First-principles data

Al1 Ir2 Sb1 Ta2 (space group #43), neutral Al vacancy defect (VAl), supercell of 24 atoms by GGA-PBEsol → computed ε(lowest unoccupied) − ε(highest occupied) 0.000 eV
As1 In6 N1 P4 (space group #156) by HSE → computed ε(lowest unoccupied) − ε(highest occupied) 0.142 eV
Hg4 Se3 Te3 Zn2 (space group #156) by GGA-PBEsol → computed ε(lowest unoccupied) − ε(highest occupied) 0.000 eV
stannite copper cadmium tin selenide, substitutional Bi on the Sn site (BiSn), sublattice concentration 1/4 by HSE → computed ε(lowest unoccupied) − ε(highest occupied) 0.000 eV
hexagonal indium zinc sulfide (space group #164), substitutional Br on the S site (BrS) (site 1 of 4), sublattice concentration 1/24 by rVV10 → computed ε(lowest unoccupied) − ε(highest occupied) 0.000 eV
Ba2In2O5 (space group Pmm2), Cd substituting for In (6-fold site), 12.5% Cd by r2SCANh → computed ε(lowest unoccupied) − ε(highest occupied) 0.000 eV
Bi1 In4 Te2 (space group #141), substitutional Sn on the Bi site (SnBi), sublattice concentration 1/4 by GGA-PBEsol → computed ε(lowest unoccupied) − ε(highest occupied) 0.000 eV
Cd3 S1 Se5 Zn3 (space group #156), neutral Se vacancy defect (VSe) (site 3 of 5), supercell of 36 atoms by DD-RSH-CAM → computed ε(lowest unoccupied) − ε(highest occupied) 2.074 eV